First-principles data

PBEsol on r2SCAN+rVV10 geometries gives a Pca2_1 HfO2 (001) slab in vacuum (6 cation layers) (polar axis along c, 1×2 supercell (52 Å²) with 2 OH⁻ adsorbed on the positive surface and 2 H⁺ on the negative surface, 2 Al substituting for Hf and 1 oxygen vacancy, dopants in the outermost cation layer of the negative polar surface) (remark: the same calculation in r2SCAN+rVV10 missed its lab check; the doped film is only metastable with the dopants in the middle) an Al segregation energy ΔE_seg (mid-film reference, negative when energetically preferred) of -0.956 eV per Al.